DFT results

Calculations on a neutral As atom on C's site in 2×1-reconstructed H-terminated diamond (001) (1.01 nm² slab cell) with HSE06-D3(BJ)//r²SCAN+rVV10 (remark: r2SCAN+rVV10 missed its lab check; a carrier lies partly on the slab's underside; includes a rearrangement of the surface; its electronic state is in doubt; may include the trapping of the dopant's carrier) yield a layer-9-to-top-layer segregation energy, negative values favour segregation of -5.35 eV, an energy change on moving the atom from the ninth to the second layer of -4.10 eV and a segregation energy, layer 9 → top layer, referenced to ½ H2 for the H released from that site, negative if favourable of -7.55 eV.